Calculations on H2O adsorbed on Rh(111) precovered with 1.9 acac per nm² (1.57 nm² cell, acac: acetylacetonate) with rev-vdW-DF2 yield a minimum adsorbate–surface O–Rh distance of 2.23 angstrom and a longest O-H bond length in the adsorbate of 1.02 angstrom.
With harmonic transition-state theory on RPBE//rev-vdW-DF2, we obtain for the formation of SiOCH(CH3)2* and an adsorbed iodine atom from SiIOCH(CH3)2* on silicon-terminated C49-type TiSi2(021) (Miller indices for a < c < b) (remark: the surface itself rearranges; no saddle, as the path falls straight to the products) a lg(k_fwd/s⁻¹) at 200 °C of 10.0, a lg(k_fwd/s⁻¹) at 300 °C of 10.5, a lg(k_fwd/s⁻¹) at 400 °C of 10.8 and a log10 of the reverse reaction rate per site in s⁻¹ at unit coverages and 300 °C of 4.4.
With RPBE on rescaled r2SCAN geometries, we obtain for the V_Ni–S complex in trinickel aluminide (Pm-3m, No. 221) (sulfur with 8 Ni and 4 Al in its coordination shell) (remark: not checked against measurements; run without spin, though r2SCAN would give the crystal moments) a binding energy of interstitial sulfur to the vacancy excluding ZPE (positive for attraction) of 2.17 eV and a zero-point-corrected vacancy binding energy E_bind of interstitial S (ZPE from r2SCAN, positive when binding is favorable) of 2.23 eV.
With DFT-r2SCAN, we obtain for an O atom (bonded to 3 Ga; 2.30 Å from the defect) at interstitial H (charge -1; as H on metal; nearest metals Ga at 1.6 Å, Ga at 2.0 Å, Ga at 2.7 Å, Ga at 2.9 Å and Ga at 2.9 Å) in amorphous Ga2O3 (remark: not checked against measurements; a learned potential made the glass; usually not the lowest form at this charge; without the cell's charged background, about 0.2 eV higher per unit of positive charge; with the core hole its sign may differ) an initial-state ΔBE(O 1s) vs. the O mean in the defect-free film of -0.43 eV and an initial-state oxygen 1s core-electron binding energy minus that of the same atom without the defect of -0.45 eV.
With DFT-HSE06, we obtain for C on N's site with added H near the interface of SiO2 on the polar faces of GaN (3.9 Å into the GaN from interface 1, the Ga face, (0001), of GaN against SiO2) (remark: one site in one model) a net magnetic moment (spin only) in charge state 0 of 0.00 μB.
Calculations on ZrF4 + HBr → ZrBrF3 + HF (gas-phase protonolysis) with transition-state theory with Eckart tunneling on PBE0-D3(BJ)//ωB97X-D3(BJ) (remark: the same calculation in ωB97M-V missed its lab check on rates) yield a log10 of the high-pressure-limit rate constant (cm³ molecule⁻¹ s⁻¹) at 100 °C of -14.6, a log10 of the high-pressure-limit rate constant (cm³ molecule⁻¹ s⁻¹) at 200 °C of -14.2, a log10 of the high-pressure-limit rate constant (cm³ molecule⁻¹ s⁻¹) at 300 °C of -13.9 and a log10 of the high-pressure-limit rate constant (cm³ molecule⁻¹ s⁻¹) at 400 °C of -13.7.
Calculations on elemental silicon (P63/mmc, No. 194) (hexagonal-diamond structure, in tension along [10-10], other stresses relaxed) with DFT-r2SCAN yield an elastic modulus E in the small-strain limit of 183 GPa.
Calculations on an O atom (bonded to 4 Zn; 3.03 Å from the defect) at interstitial H (charge -1; as a hydroxyl; nearest metals Zn at 2.4 Å, Zn at 2.5 Å, Ga at 2.5 Å, In at 2.8 Å and Ga at 3.0 Å) in amorphous In-Ga-Zn oxide (In:Ga:Zn = 2:1:3) with DFT-r2SCAN (remark: not checked against measurements; a learned potential made the glass; metals trap two of the electrons, and in HSE06 such forms are almost never as stable as charge +1; includes a lasting rearrangement of the glass; without the cell's charged background, about 0.2 eV higher per unit of positive charge; with the core hole its sign may differ) yield an initial-state ΔBE(O 1s) vs. the O mean in the defect-free film of -0.03 eV and an initial-state oxygen 1s core-electron binding energy minus that of the same atom without the defect of 0.03 eV.